First-principles data

- NO2F (Fdd2): r²SCAN+rVV10 E_form -0.5 eV per atom
- SnBi4As3 (R3m): r²SCAN E_form 0.0 eV per atom
- PF3 (R3m): r²SCAN+rVV10 E_form -2.5 eV per atom
- La2AsTe (P4/mmm): r²SCAN+rVV10 E_form -1.8 eV per atom